[HISS] interstitial hydrogen near the interface between amorphous SiO₂ and the underlying amorphous InGaZnO₄, d = 4.1 Å from interface 2 into a-SiO₂, bonding: 1 O (q = +1), 1 Si (q = -1) (remark: one site in one model; one charge is only metastable; the same calculation in HSE06 missed its lab check): transition level above valence band of amorphous InGaZnO4 (+1/0) = 5.24 eV
[HISS] S-decorated O vacancy near the interface of amorphous Al₂O₃ on amorphous InGaZnO₄, 2.4 Å into the a-InGaZnO₄ from interface 1 (remark: one site in one model; a metastable level in HSE06; the same calculation in HSE06 missed its lab check): transition level above valence band of amorphous InGaZnO4 (+1/0) = 1.24 eV